| compound | symmetry | theory | real part of the dielectric function at 633 nm | imaginary permittivity ε″ at 633 nm |
|---|---|---|---|---|
| YZrCu | Cmcm | r2SCAN meta-GGA | -5.9 | 19 |
| Y5Pt2Au2 | Cmce | r2SCAN meta-GGA | -6.4 | 18 |
| Pa3Ru2RhGa3 | P-62m | r2SCAN meta-GGA | 5.7 | 24 |
| MgRuSi4 | I4/mcm | r2SCAN meta-GGA | 14 | 19 |
| HfZr9In2 | P4/mmm | r2SCAN meta-GGA | -5.5 | 22 |
| TaNb2In | P4/mmm | r2SCAN meta-GGA | 3.9 | 25 |
| Ca4In3Ge | Pmm2 | r2SCAN meta-GGA | 1.3 | 19 |
| NaYbSe2 | R-3m | r2SCAN meta-GGA | 3.3 | 0.88 |